Simulation summary

RPBE gives Ag substituting for Al at the Σ3 (112)[1-10] symmetric tilt grain boundary in RhAl with the CsCl structure (one solute per 0.87 nm² of boundary area) (remark: not checked against measurements) a solute segregation energy to the energetically preferred site from a substitutional site in bulk RhAl (negative if bound) of -0.38 eV.